Relaxed structures from a DFT study of CO2 adsorbed on aminated monoclinic HfO2(001), with 3.8 bridging NH2 and 3.8 bridging OH per nm²

They can include metastable forms and reference structures, such as a clean host or a free molecule. Learned potentials proposed many of the starting structures, and made any amorphous part.

A slab (CH24Hf32N8O66), relaxed in r2SCAN+rVV10 with the first 40 atoms held:
131
Lattice="10.179 0 0 0 10.3684 0 0 0 29" pbc="T T F"
H 4.284 1.05 5.001
H 9.373 1.047 5
H 4.287 6.232 5
H 9.374 6.232 5.001
H 3.098 2.048 5.49
H 8.188 2.046 5.488
H 3.101 7.231 5.486
H 8.187 7.23 5.488
N 3.767 1.36 5.815
N 8.857 1.359 5.814
N 3.769 6.543 5.813
N 8.856 6.543 5.814
O 4.429 3.962 6.258
O 9.518 3.962 6.258
O 4.428 9.146 6.258
O 9.518 9.146 6.258
H 0.518 0.019 6.366
H 5.608 0.019 6.365
H 0.519 5.203 6.365
H 5.607 5.203 6.369
O 1.145 0.739 6.639
O 6.234 0.739 6.64
O 1.146 5.925 6.638
O 6.234 5.923 6.642
Hf 2.993 4.974 7.156
Hf 8.082 4.974 7.157
Hf 2.992 10.159 7.157
Hf 8.082 10.158 7.157
Hf 5.071 2.413 7.383
Hf 10.161 2.412 7.382
Hf 5.071 7.597 7.383
Hf 10.16 7.596 7.383
O 1.775 3.385 7.637
O 6.864 3.384 7.637
O 1.775 8.568 7.637
O 6.864 8.569 7.637
O 3.574 1.24 8.471
O 8.664 1.239 8.471
O 3.574 6.424 8.47
O 8.663 6.423 8.471
O 4.038 3.897 8.774
O 9.128 3.897 8.774
O 4.039 9.082 8.774
O 9.127 9.081 8.777
O 0.783 1.689 9.326
O 5.872 1.69 9.329
O 0.782 6.873 9.327
O 5.871 6.875 9.329
Hf 2.464 2.776 9.656
Hf 7.554 2.776 9.657
Hf 2.464 7.959 9.655
Hf 7.552 7.961 9.659
Hf 4.7 0.222 10.111
Hf 9.787 0.223 10.11
Hf 4.697 5.407 10.109
Hf 9.785 5.408 10.11
O 1.317 4.298 10.368
O 6.409 4.299 10.369
O 1.32 9.483 10.367
O 6.412 9.485 10.374
O 3.129 1.333 11.047
O 8.216 1.333 11.049
O 3.128 6.517 11.045
O 8.216 6.519 11.048
O 3.622 3.84 11.329
O 8.713 3.84 11.329
O 3.627 9.023 11.329
O 8.715 9.026 11.339
O 0.343 0.871 12.009
O 5.43 0.868 12.02
O 0.338 6.056 12.013
O 5.43 6.054 12.013
Hf 2.054 4.95 12.265
Hf 7.147 4.95 12.268
Hf 2.056 10.131 12.265
Hf 7.151 10.136 12.279
Hf 4.283 2.401 12.719
Hf 9.375 2.398 12.72
Hf 4.292 7.587 12.719
Hf 9.376 7.588 12.726
O 0.889 3.47 13.034
O 5.975 3.47 13.033
O 0.897 8.645 13.03
O 5.99 8.648 13.035
O 2.702 1.276 13.611
O 7.8 1.282 13.618
O 2.714 6.461 13.608
O 7.797 6.464 13.614
O 3.182 3.939 13.898
O 8.274 3.941 13.897
O 3.191 9.124 13.895
O 8.284 9.136 13.923
O 10.052 1.812 14.737
O 4.944 1.826 14.753
O 4.963 7 14.754
O 10.056 6.991 14.752
Hf 1.675 2.755 14.979
Hf 6.757 2.76 14.982
Hf 1.684 7.928 14.978
Hf 6.771 7.946 14.99
Hf 3.751 0.208 15.223
Hf 3.752 5.393 15.223
Hf 8.838 5.393 15.227
Hf 8.836 0.23 15.264
O 0.521 4.442 15.694
O 5.611 4.456 15.698
O 0.529 9.614 15.681
O 5.611 9.637 15.681
H 1.168 10.343 15.914
H 1.144 5.161 15.984
H 6.235 5.174 15.988
H 6.232 10.367 15.964
O 2.294 1.204 16.139
O 7.347 1.214 16.126
O 2.311 6.392 16.136
O 7.407 6.41 16.141
N 3.001 8.985 16.541
N 2.981 3.807 16.552
N 8.065 3.814 16.552
N 8.067 9.009 16.58
H 3.687 8.295 16.824
H 3.653 3.121 16.875
H 8.731 3.124 16.879
H 8.714 8.3 16.904
H 2.469 4.122 17.368
H 7.539 4.116 17.363
H 2.505 9.256 17.381
H 7.529 9.306 17.386
O 9.856 1.231 17.689
C 0.51 0.686 18.295
O 1.301 0.143 18.94

A slab (CH24Hf32N8O66), relaxed in r2SCAN+rVV10 with the first 40 atoms held:
131
Lattice="10.179 0 0 0 10.3684 0 0 0 29" pbc="T T F"
H 4.284 1.05 5.001
H 9.373 1.047 5
H 4.287 6.232 5
H 9.374 6.232 5.001
H 3.098 2.048 5.49
H 8.188 2.046 5.488
H 3.101 7.231 5.486
H 8.187 7.23 5.488
N 3.767 1.36 5.815
N 8.857 1.359 5.814
N 3.769 6.543 5.813
N 8.856 6.543 5.814
O 4.429 3.962 6.258
O 9.518 3.962 6.258
O 4.428 9.146 6.258
O 9.518 9.146 6.258
H 0.518 0.019 6.366
H 5.608 0.019 6.365
H 0.519 5.203 6.365
H 5.607 5.203 6.369
O 1.145 0.739 6.639
O 6.234 0.739 6.64
O 1.146 5.925 6.638
O 6.234 5.923 6.642
Hf 2.993 4.974 7.156
Hf 8.082 4.974 7.157
Hf 2.992 10.159 7.157
Hf 8.082 10.158 7.157
Hf 5.071 2.413 7.383
Hf 10.161 2.412 7.382
Hf 5.071 7.597 7.383
Hf 10.16 7.596 7.383
O 1.775 3.385 7.637
O 6.864 3.384 7.637
O 1.775 8.568 7.637
O 6.864 8.569 7.637
O 3.574 1.24 8.471
O 8.664 1.239 8.471
O 3.574 6.424 8.47
O 8.663 6.423 8.471
O 4.039 3.894 8.771
O 9.127 3.897 8.772
O 4.045 9.083 8.77
O 9.123 9.08 8.792
O 0.778 1.695 9.331
O 5.874 1.692 9.326
O 0.781 6.879 9.325
O 5.872 6.877 9.328
Hf 2.461 7.968 9.647
Hf 2.466 2.773 9.655
Hf 7.556 2.775 9.654
Hf 7.546 7.965 9.671
Hf 4.714 0.219 10.11
Hf 9.787 0.226 10.117
Hf 4.699 5.402 10.102
Hf 9.783 5.413 10.106
O 1.319 4.304 10.356
O 6.41 4.294 10.365
O 1.325 9.499 10.351
O 6.433 9.5 10.378
O 3.142 1.332 11.045
O 3.129 6.522 11.035
O 8.215 1.337 11.057
O 8.216 6.529 11.055
O 3.622 3.84 11.328
O 8.712 3.845 11.325
O 3.626 9.027 11.31
O 8.72 9.044 11.396
O 0.345 0.871 12.015
O 5.446 0.866 12.02
O 0.329 6.047 12.006
O 5.433 6.049 11.995
Hf 2.045 4.935 12.259
Hf 7.148 4.944 12.266
Hf 2.058 10.132 12.264
Hf 7.17 10.156 12.313
Hf 4.281 2.387 12.718
Hf 9.383 2.413 12.716
Hf 4.262 7.569 12.668
Hf 9.393 7.582 12.748
O 0.907 3.459 13.023
O 5.97 3.479 13.043
O 0.932 8.603 12.974
O 5.992 8.629 12.979
O 2.714 1.255 13.606
O 7.827 1.305 13.634
O 2.718 6.434 13.588
O 7.778 6.455 13.624
O 3.186 3.912 13.905
O 8.282 3.966 13.904
O 3.224 9.101 13.882
O 8.258 9.138 14.077
O 4.962 1.804 14.727
O 10.049 1.86 14.725
O 4.962 6.952 14.683
O 10.095 6.96 14.706
Hf 6.691 7.916 14.884
Hf 1.695 2.741 15.002
Hf 6.76 2.759 14.973
Hf 1.72 7.913 14.951
Hf 3.78 0.184 15.233
Hf 3.744 5.362 15.219
Hf 8.835 5.431 15.25
Hf 8.906 0.331 15.361
O 0.59 9.604 15.494
O 0.508 4.452 15.676
O 5.626 4.471 15.717
O 5.695 9.574 15.732
H 6.3 0.006 15.94
H 1.131 5.157 15.987
H 1.15 10.27 15.959
O 2.377 1.222 16.116
O 7.251 1.18 16.107
H 6.21 5.145 16.113
O 2.346 6.393 16.125
O 7.536 6.65 16.187
N 2.972 3.815 16.569
N 8.055 3.826 16.556
N 2.982 8.991 16.553
H 3.607 3.103 16.911
H 8.765 3.167 16.867
H 3.617 8.289 16.913
N 8.491 9.278 17.249
O 9.696 0.812 17.334
H 2.427 9.298 17.349
H 2.448 4.14 17.374
H 7.533 4.062 17.394
H 8.555 8.277 17.41
H 7.619 9.619 17.65
C 9.62 10.02 17.884
O 0.152 9.486 18.698

A slab (CH24Hf32N8O66), relaxed in r2SCAN+rVV10 with the first 40 atoms held:
131
Lattice="10.179 0 0 0 10.3684 0 0 0 29" pbc="T T F"
H 4.284 1.05 5.001
H 9.373 1.047 5
H 4.287 6.232 5
H 9.374 6.232 5.001
H 3.098 2.048 5.49
H 8.188 2.046 5.488
H 3.101 7.231 5.486
H 8.187 7.23 5.488
N 3.767 1.36 5.815
N 8.857 1.359 5.814
N 3.769 6.543 5.813
N 8.856 6.543 5.814
O 4.429 3.962 6.258
O 9.518 3.962 6.258
O 4.428 9.146 6.258
O 9.518 9.146 6.258
H 0.518 0.019 6.366
H 5.608 0.019 6.365
H 0.519 5.203 6.365
H 5.607 5.203 6.369
O 1.145 0.739 6.639
O 6.234 0.739 6.64
O 1.146 5.925 6.638
O 6.234 5.923 6.642
Hf 2.993 4.974 7.156
Hf 8.082 4.974 7.157
Hf 2.992 10.159 7.157
Hf 8.082 10.158 7.157
Hf 5.071 2.413 7.383
Hf 10.161 2.412 7.382
Hf 5.071 7.597 7.383
Hf 10.16 7.596 7.383
O 1.775 3.385 7.637
O 6.864 3.384 7.637
O 1.775 8.568 7.637
O 6.864 8.569 7.637
O 3.574 1.24 8.471
O 8.664 1.239 8.471
O 3.574 6.424 8.47
O 8.663 6.423 8.471
O 4.038 3.898 8.774
O 9.128 3.897 8.774
O 4.037 9.081 8.777
O 9.129 9.081 8.774
O 0.783 1.689 9.328
O 5.872 1.689 9.327
O 0.782 6.874 9.327
O 5.872 6.874 9.328
Hf 2.464 2.776 9.657
Hf 7.553 2.775 9.656
Hf 2.462 7.961 9.659
Hf 7.554 7.96 9.656
Hf 4.697 0.223 10.11
Hf 9.79 0.222 10.111
Hf 4.696 5.409 10.11
Hf 9.787 5.406 10.11
O 1.319 4.298 10.369
O 6.407 4.299 10.368
O 1.322 9.484 10.374
O 6.41 9.483 10.367
O 3.127 1.333 11.049
O 8.219 1.332 11.047
O 3.126 6.518 11.047
O 8.217 6.517 11.046
O 3.623 3.84 11.329
O 8.711 3.839 11.329
O 3.625 9.026 11.339
O 8.716 9.023 11.329
O 0.34 0.868 12.019
O 5.432 0.87 12.01
O 0.341 6.054 12.013
O 5.428 6.056 12.013
Hf 2.057 4.95 12.268
Hf 7.143 4.95 12.265
Hf 2.061 10.136 12.278
Hf 7.145 10.131 12.265
Hf 4.285 2.398 12.72
Hf 9.372 2.4 12.719
Hf 4.287 7.588 12.726
Hf 9.382 7.587 12.719
O 0.885 3.47 13.033
O 5.979 3.47 13.034
O 0.901 8.647 13.034
O 5.987 8.644 13.029
O 2.71 1.281 13.618
O 7.791 1.276 13.612
O 2.708 6.464 13.613
O 7.803 6.461 13.608
O 3.184 3.941 13.897
O 8.272 3.939 13.898
O 3.195 9.135 13.922
O 8.28 9.124 13.895
O 4.963 1.812 14.737
O 10.033 1.825 14.753
O 4.966 6.991 14.752
O 10.053 7 14.754
Hf 1.667 2.759 14.982
Hf 6.764 2.755 14.979
Hf 1.681 7.946 14.989
Hf 6.774 7.928 14.978
Hf 8.841 0.207 15.223
Hf 3.748 5.392 15.226
Hf 8.842 5.392 15.223
Hf 3.747 0.23 15.263
O 5.61 4.442 15.694
O 0.522 4.455 15.699
O 0.522 9.637 15.68
O 5.62 9.615 15.68
H 6.258 10.344 15.913
H 1.145 5.173 15.989
H 6.234 5.161 15.984
H 1.143 10.367 15.964
O 2.258 1.214 16.126
O 7.384 1.204 16.14
O 2.318 6.41 16.141
O 7.401 6.392 16.136
N 8.092 8.984 16.54
N 2.976 3.814 16.551
N 8.071 3.807 16.552
N 2.978 9.008 16.579
H 8.778 8.294 16.823
H 3.643 3.124 16.877
H 8.743 3.12 16.874
H 3.627 8.3 16.902
H 2.451 4.115 17.364
H 7.559 4.121 17.368
H 2.442 9.306 17.386
H 7.596 9.252 17.381
O 4.77 1.231 17.693
C 5.599 0.68 18.296
O 6.388 0.128 18.937

A slab (CH24Hf32N8O66), relaxed in r2SCAN+rVV10 with the first 40 atoms held:
131
Lattice="10.179 0 0 0 10.3684 0 0 0 29" pbc="T T F"
H 4.284 1.05 5.001
H 9.373 1.047 5
H 4.287 6.232 5
H 9.374 6.232 5.001
H 3.098 2.048 5.49
H 8.188 2.046 5.488
H 3.101 7.231 5.486
H 8.187 7.23 5.488
N 3.767 1.36 5.815
N 8.857 1.359 5.814
N 3.769 6.543 5.813
N 8.856 6.543 5.814
O 4.429 3.962 6.258
O 9.518 3.962 6.258
O 4.428 9.146 6.258
O 9.518 9.146 6.258
H 0.518 0.019 6.366
H 5.608 0.019 6.365
H 0.519 5.203 6.365
H 5.607 5.203 6.369
O 1.145 0.739 6.639
O 6.234 0.739 6.64
O 1.146 5.925 6.638
O 6.234 5.923 6.642
Hf 2.993 4.974 7.156
Hf 8.082 4.974 7.157
Hf 2.992 10.159 7.157
Hf 8.082 10.158 7.157
Hf 5.071 2.413 7.383
Hf 10.161 2.412 7.382
Hf 5.071 7.597 7.383
Hf 10.16 7.596 7.383
O 1.775 3.385 7.637
O 6.864 3.384 7.637
O 1.775 8.568 7.637
O 6.864 8.569 7.637
O 3.574 1.24 8.471
O 8.664 1.239 8.471
O 3.574 6.424 8.47
O 8.663 6.423 8.471
O 4.042 3.898 8.771
O 9.127 3.897 8.777
O 4.039 9.081 8.773
O 9.127 9.081 8.774
O 0.781 1.694 9.33
O 5.872 1.69 9.328
O 0.778 6.88 9.332
O 5.872 6.874 9.329
Hf 2.464 2.78 9.653
Hf 7.552 2.778 9.66
Hf 2.465 7.958 9.655
Hf 7.554 7.959 9.656
Hf 4.698 0.22 10.107
Hf 9.787 0.224 10.109
Hf 4.704 5.404 10.112
Hf 9.787 5.407 10.111
O 1.328 4.315 10.353
O 6.416 4.301 10.376
O 1.32 9.485 10.364
O 6.41 9.482 10.368
O 3.129 1.334 11.042
O 3.132 6.515 11.048
O 8.217 6.518 11.049
O 8.214 1.336 11.054
O 3.628 3.839 11.321
O 8.718 3.843 11.338
O 3.622 9.022 11.329
O 8.712 9.023 11.328
O 0.328 0.854 12.014
O 5.431 0.866 12.006
O 0.335 6.046 12.025
O 5.435 6.048 12.021
Hf 2.054 4.944 12.265
Hf 7.162 4.956 12.284
Hf 2.052 10.128 12.264
Hf 7.145 10.133 12.268
Hf 4.286 2.399 12.699
Hf 9.376 2.402 12.726
Hf 4.281 7.576 12.719
Hf 9.38 7.596 12.716
O 0.924 3.413 12.972
O 5.995 3.451 13.023
O 0.9 8.645 13.034
O 5.974 8.654 13.032
O 2.725 1.264 13.6
O 7.782 1.283 13.629
O 2.7 6.451 13.612
O 7.821 6.482 13.617
O 3.203 3.928 13.888
O 8.279 3.971 13.926
O 3.187 9.113 13.903
O 8.277 9.14 13.899
O 4.979 1.794 14.728
O 10.064 1.792 14.726
O 4.947 6.997 14.739
O 10.04 7.039 14.774
Hf 1.693 2.732 14.948
Hf 6.749 2.74 14.959
Hf 1.689 7.939 14.997
Hf 6.753 7.941 14.975
Hf 3.759 0.197 15.222
Hf 8.837 0.215 15.239
Hf 3.748 5.385 15.226
Hf 8.861 5.463 15.273
O 0.567 4.445 15.5
O 5.611 4.413 15.697
O 0.522 9.64 15.697
O 5.619 9.637 15.71
H 1.13 5.119 15.949
H 6.233 5.139 15.996
H 1.148 10.358 15.981
H 6.238 10.352 16.012
O 2.333 1.214 16.13
O 2.332 6.413 16.141
O 7.313 6.39 16.105
O 7.407 1.244 16.175
O 8.068 3.765 16.418
N 2.951 3.813 16.55
N 2.986 9.006 16.564
N 8.079 8.989 16.558
H 3.599 3.12 16.906
H 3.636 8.303 16.894
H 8.748 8.295 16.872
H 2.413 4.141 17.345
H 2.46 9.32 17.371
H 7.539 9.252 17.374
C 8.633 4.056 17.553
O 9.271 5.123 17.635
H 8.083 2.267 18.293
N 8.485 3.159 18.542
H 9.007 3.272 19.392
